First-principles data

With r2SCAN meta-GGA, we obtain for tetragonal K$_{2}$I$_{3}$BrF$_{2}$ [I4mm] an electron effective mass m* of 0.39 m0.

With r2SCAN meta-GGA, we obtain for monoclinic NaSr$_{2}$Fe$_{2}$N$_{3}$ [C2/c] (-3% uniaxial strain parallel to [100]) an electron effective mass m* of 1.48 m0.

Calculations on monoclinic ordered Cd$_{2}$Sn$_{0.5}$Si$_{0.5}$O$_{4}$ [P2/m] with SOGGA11 yield an electron effective mass m* of 0.21 m0.

With HSE06+D3(BJ), we obtain for C22H14N2O2S [C2/c] (remark: doubtful) an electron effective mass m* of 3.57 m0.

Calculations on rhombohedral Cs$_{6}$BiSbS$_{6}$ [R3m] with DFT (PBEsol) yield an electron effective mass m* of 0.69 m0.

With HSE06+D3, we obtain for monoclinic C$_{2}$H$_{8}$BrN [C2/m] an electron effective mass m* of 0.88 m0.

Calculations on Be4CdTe5 [P3m1] with HSE06 hybrid DFT yield an electron effective mass m* of 0.64 m0.

With TM, we obtain for monoclinic C$_{2}$H$_{12}$Ga$_{2}$N$_{2}$ [P2$_{1}$/c] an electron effective mass m* of 1.35 m0.

Calculations on tetragonal Rb$_{2}$SnH$_{5}$F [I4mm] (+2.25% uniaxial strain parallel to [100]) with DFT (PBEsol) yield an electron effective mass m* of 0.51 m0.

With r2SCAN meta-GGA, we obtain for tetragonal Ba$_{2}$BiO$_{3}$F [P4/nmm] an electron effective mass m* of 0.65 m0.

Calculations on tetragonal In$_{6}$AlN$_{7}$ [I4/mmm] with r2SCAN meta-GGA yield an electron effective mass m* of 0.12 m0.

Calculations on rhombohedral Cu$_{2}$TeBr$_{6}$ [R-3] with r²SCAN+D3(BJ) yield an electron effective mass m* of 0.62 m0.

With rev-vdW-DF2, we obtain for C2H6Hg [P21/c] an electron effective mass m* of 0.87 m0.

Calculations on HfMo2O8 [P-3m1] with rev-vdW-DF2 yield an electron effective mass m* of 0.89 m0.

With vdW-DF2, we obtain for ScBiS3 [R3c] (-2% biaxial strain in the (0001) plane) an electron effective mass m* of 0.71 m0.

With DFT (PBEsol), we obtain for monoclinic In$_{4}$SiO$_{8}$ [C2/m] an electron effective mass m* of 0.23 m0.

With MVS, we obtain for monoclinic SnPtS$_{4}$ [P2/c] an electron effective mass m* of 0.50 m0.

With TASK, we obtain for CaSn2S3 [I4/mmm] an electron effective mass m* of 0.24 m0.

With rVV10, we obtain for monoclinic C$_{2}$N$_{2}$O$_{6}$S$_{2}$ [C2/c] (pressurized to 1.5 GPa) an electron effective mass m* of 2.69 m0.

With DFT (PBEsol), we obtain for tetragonal ordered Cd$_{0.5}$Zn$_{0.5}$Te [P-4m2] (+2% uniaxial strain parallel to [110]) an electron effective mass m* of 0.07 m0.

With SCAN, we obtain for cubic NaSrCoH$_{6}$ [F-43m] an electron effective mass m* of 0.78 m0.

With HSE06 hybrid DFT, we obtain for Zr3SiO8 [I-42m] an electron effective mass m* of 1.38 m0.

With optB86b-vdW, we obtain for CsAuF6 [R-3] (remark: doubtful) an electron effective mass m* of 3.66 m0.

Calculations on NaLaSn2O6 [P4/mmm] with r2SCAN meta-GGA yield an electron effective mass m* of 0.25 m0.